Computed values

Formula  System  Functional  Remark  Result
MgCl2(10-14)  top Mg atom (originally bonded to 5 Cl) carrying 2 H (the surface has 2 Cl fewer), 1.56 nm² cell  r2SCAN+rVV10  -  Mg Bader charge 1.71 e; sum of the Bader charges of the ligands -1.63 e; outward shift of the Mg atom -0.32 angstrom; minimum Mg-surface bond length 2.40 angstrom; number of bonds still linking the Mg atom to the surface 3
clean GaN(10-10) surface under +3.0% in-plane strain  neutral Mg atom on Ga's site, 1.40 nm² surface cell  r2SCAN+rVV10  a carrier lies partly on the slab's underside  Bader charge of the Mg atom (in the top atomic layer) 1.70 e; Bader charge of the Mg atom (in the second atomic layer) 1.70 e; Bader charge of the Mg atom (in the third atomic layer) 1.69 e; Bader charge of the Mg atom (in the fourth atomic layer) 1.70 e